Calculated properties

PET-MAD-S 1.6 (machine-learned potential) gives Sr4MgIn3 [R-3m, #166] a Hill shear modulus of 18.88 GPa, a Hill Young's modulus EH of 46.19 GPa, a C11 of 59.60 GPa, a C12 of 15.48 GPa, a C13 of 8.09 GPa and a C33 of 68.12 GPa.
SevenNet-0 (machine-learned potential) gives Ga8Sn [I4/mmm, #139] a Hill shear modulus of 1.34 GPa, a Hill Young's modulus EH of 3.98 GPa, a C11 of 48.81 GPa, a C12 of 47.32 GPa, a C13 of 43.97 GPa and a C33 of 43.80 GPa.
MACE-MPA-0+D3(BJ) (machine-learned potential) predicts that LaGaAl2O6 [P-1, #2] has a Hill shear modulus of 61.63 GPa, a Hill Young's modulus EH of 159.4 GPa, a maximum zone-centre phonon frequency ω_max of the modelled cell of 805.1 cm^-1, an isotropic Poisson ratio (VRH) of 0.293, a longitudinal sound velocity vl (polycrystalline) of 6.627 km/s and a transverse wave speed cT in a polycrystalline solid of 3.586 km/s.
DFT-r2SCAN gives K2MnH6 [Fm-3m, #225] a Hill shear modulus of 9.81 GPa, a Hill Young's modulus EH of 24.80 GPa, a C11 of 30.02 GPa, a C12 of 11.21 GPa, a C44 of 10.10 GPa and a largest atomic spin magnetic moment of 3.064 μB.
PET-OMAD-S (machine-learned potential) predicts that Al4B2As3Sb3 [Cm] has a Hill shear modulus of 38.11 GPa, a Hill Young's modulus EH of 96.75 GPa, an isotropic Poisson ratio (VRH) of 0.269 and an estimated Vickers hardness (empirical correlation) of 5.755 GPa.
DFT-r2SCAN predicts that KBaMo6Te6 [P-6] has a Hill shear modulus of 25.11 GPa, a Hill Young's modulus EH of 62.55 GPa, a mixing energy relative to BaMo3Te3 and KMo3Te3 in the P63/m structure of -6.452 meV/atom, an isotropic Poisson ratio (VRH) of 0.245, a longitudinal sound velocity vl (polycrystalline) of 3.329 km/s and a transverse wave speed cT in a polycrystalline solid of 1.933 km/s.
EAM (force field) predicts that Fe2PdNi2 [P4/mbm, #127] has a Hill shear modulus of 59.65 GPa, a Hill Young's modulus EH of 158.7 GPa, a C11 of 222.1 GPa, a C12 of 118.5 GPa, a C13 of 125.8 GPa and a C33 of 221.2 GPa.
PET-OMat-S (machine-learned potential) predicts that TiRh2Au6 [Immm, #71] has a Hill shear modulus of 40.41 GPa, a Hill Young's modulus EH of 111.2 GPa, a maximum zone-centre phonon frequency ω_max of the modelled cell of 183.0 cm^-1, an isotropic Poisson ratio (VRH) of 0.376, a longitudinal sound velocity vl (polycrystalline) of 3.579 km/s and a transverse wave speed cT in a polycrystalline solid of 1.597 km/s.